Formula; System; Theory; Remark; Mean energy of the minority-spin Mn d level in the conduction band above the valence band edge [eV]; Lower edge of the minority-spin Mn d resonance in the conduction band relative to the valence band maximum [eV]; E_top of the minority-spin Mn d conduction-band level − E_VBM [eV]; Occupancy f of the Mn-d level in the CB (minority spin) [%]; Share on Mn of the minority-spin Mn d level in the conduction band [%]
4H-SiC (P63mc) with Mn on 2.78% of the Si sites (1.3×10²¹ cm⁻³); periodic array of neutral dopants, site beside 4 C (quasi-cubic), at the undoped r2SCAN lattice, site symmetry 3m, no spin-orbit coupling; TASK on r2SCAN geometries; "not checked against measurements; another form is close in energy, and other methods may prefer it"; 3.49; 2.90; 4.93; 0.0; 67